Calculated properties

Calculations on a V_O + H + F complex near the a-SiO2/a-InGaZnO4 interface (0.8 Å into the amorphous InGaZnO4 from interface 1) with hybrid DFT (HSE06) (remark: one site in one model; a lower structure may be missing; not checked against measurements) yield a binding energy (positive if bound) relative to a free H atom and a free F atom (charge +2 before and after) of 8.03 eV, a binding energy (positive if bound) relative to a free H atom and a free F atom (Fermi level at the VBM of amorphous InGaZnO4) of 8.03 eV, a binding energy (positive if bound) relative to a free H atom and a free F atom (Fermi level at mid-gap of amorphous InGaZnO4) of 8.03 eV and a binding energy (positive if bound) relative to a free H atom and a free F atom (Fermi level at the CBM of amorphous InGaZnO4) of 8.03 eV.

Calculations on an O vacancy with added H and F near the interface of amorphous Al2O3 on amorphous In3GaZn2O8 (0.4 Å into the amorphous Al2O3 from interface 1) with hybrid DFT (HSE06) (remark: one site in one model; a lower structure may be missing; not checked against measurements) yield a binding energy (positive if bound) relative to a free H atom and a free F atom (charge +2 before and after) of 7.43 eV, a binding energy (positive if bound) relative to a free H atom and a free F atom (Fermi level at the VBM of amorphous In3GaZn2O8) of 7.43 eV, a binding energy (positive if bound) relative to a free H atom and a free F atom (Fermi level at mid-gap of amorphous In3GaZn2O8) of 7.43 eV and a binding energy (positive if bound) relative to a free H atom and a free F atom (Fermi level at the CBM of amorphous In3GaZn2O8) of 7.43 eV.

With DFT (r2SCAN), we obtain for a V_O + H + F complex near the a-Al2O3/a-InGaZnO4 interface (2.4 Å into the amorphous InGaZnO4 from interface 1) (remark: one site in one model; not checked against measurements) a binding energy (positive if bound) relative to a free H atom and a free F atom (charge 0 before and after) of 7.80 eV.

With DFT (r2SCAN), we obtain for an O vacancy with added H and F near the interface of amorphous Al2O3 on bixbyite In2O3(001) (0.0 Å into the bixbyite In2O3 from interface 1) (remark: one site in one model; not checked against measurements) a binding energy (positive if bound) relative to a free H atom and a free F atom (charge +2 before and after) of 9.48 eV, a binding energy (positive if bound) relative to a free H atom and a free F atom (charge 0 before and after) of 7.63 eV, a binding energy (positive if bound) relative to a free H atom and a free F atom (Fermi level at the VBM of bixbyite In2O3) of 9.48 eV, a binding energy (positive if bound) relative to a free H atom and a free F atom (Fermi level at mid-gap of bixbyite In2O3) of 9.48 eV and a binding energy (positive if bound) relative to a free H atom and a free F atom (Fermi level at the CBM of bixbyite In2O3) of 9.11 eV.

Calculations on a V_O + H + F complex near the a-HfO2/a-InGa3Zn2O8 interface (0.7 Å into the amorphous InGa3Zn2O8 from interface 1) with HISS (remark: one site in one model; the passivant doesn't stay bonded at the defect; not checked against measurements) yield a binding energy (positive if bound) relative to a free H atom and a free F atom (charge 0 before and after) of 7.07 eV and a binding energy (positive if bound) relative to a free H atom and a free F atom (Fermi level at the CBM of amorphous InGa3Zn2O8) of 7.07 eV.

Calculations on an O vacancy with added H and F near the interface of amorphous HfO2 on amorphous In2O3 (0.6 Å into the amorphous In2O3 from interface 1) with DFT (r2SCAN) (remark: one site in one model; not checked against measurements) yield a binding energy (positive if bound) relative to a free H atom and a free F atom (charge 0 before and after) of 7.08 eV.